| crystal | space group | system | theory | remark | result |
|---|---|---|---|---|---|
| SrPt4Ga2 | P42/mnm | - | PBEsol | without LO-TO splitting | highest Γ-point phonon frequency 230 cm-1 |
| Hf2ScRh2In3 | Ama2 | - | r²SCAN | - | mean separation ⟨d⟩ between scandium and its 12 closest neighbors 3.037 Å |
| K2B2ZrO6 | R-3m | Sr_K, 1 of 8 replaced | SevenNet-l3i5 (machine-learned potential) | - | substitutional energy -1.60 eV |
| ZnTiO3 | Cmc21 | (110) surface, 11.8 Å film | HSE06 | - | valence band maximum below the vacuum level 8.08 eV |
| Hf3Zr3TiN8 | R-3m | Ti_Hf^{0}, supercell of 30 atoms | LDA | - | density of electronic states g(E) within roughly 0.4 eV on either side of the Fermi level 0.259 states/eV per atom |
| TiAu2Al | - | (110)-oriented film, thickness: approx. 9 Å | LDA | - | density of electronic states g(E) within roughly 0.2 eV on either side of the Fermi level 0.824 states/eV per atom; spin polarisation near the Fermi level 7.27 %; maximum site-projected spin moment 0.717 μ_B |
| MgNb2S4 | Pnnm | (100) surface, 14.3 Å film | HSE06 | doubtful: the run may have ended in a false, metastable or unconverged electronic or spin state | electron affinity 4.48 eV |
| Ga2SiSe | I-42d | S substituting for Se, 1 in 16 | PBEsol | - | calculated maximum gap around the Fermi energy 0.950 eV; calculated gap between the highest occupied and lowest unoccupied levels 0.950 eV |
| VMo4Si3 | - | (101)-oriented film, film thickness ~11 Å, plane indexed on the ordered lattice, Nb replacing the outermost Mo atoms | vdW-DF-cx | - | electron work function 3.85 eV |
| Mg2YSi2 | P4/mmm | Si_Mg^{0} (site 2 of 2), relative to the pure elements, supercell of 30 atoms | LAK | doubtful: it includes the strain energy of another functional's geometry | formation energy E_f 1.55 eV |
| PtNiO2 | R-3m | (11-20) surface, 7.1 Å film | HSE06 | not the ground state | density of electronic states g(E) within roughly 0.2 eV on either side of the Fermi level 0.199 states/eV per atom; maximum site-projected spin moment 1.526 μ_B |
| C14 Be2W | P63/mmc | - | TM | - | density of electronic states g(E) within roughly 0.4 eV on either side of the Fermi level 0.239 states/eV per atom |
| Sc2Rh4ZnGa | P4/mmm | Rh_Sc^{0} (site 1 of 2), relative to the pure elements, supercell of 32 atoms | rev-vdW-DF2 | doubtful: it includes the strain energy of another functional's geometry | formation energy E_f 2.81 eV |
| Hf3Cu4Si2 | P-62m | Ni_Cu (12-fold site), 1 of 12 replaced | r²SCAN | - | lattice constant a 6.271 Å; c 3.939 Å; avg. dopant–NN distance (12 neighbors) 2.735 Å; relative change in volume per atom -0.369 % |
| Au4AgSn | - | (010)-oriented film, film thickness ~13 Å, plane indexed on the ordered lattice, Pd replacing the outermost Au atoms | r²SCAN | - | density of electronic states g(E) within roughly 0.2 eV on either side of the Fermi level 0.335 states/eV per atom |
| Ca2BiS | R-3m | - | r2SCAN+D3(BJ)-ATM | - | density of electronic states g(E) within roughly 0.4 eV on either side of the Fermi level 0.277 states/eV per atom |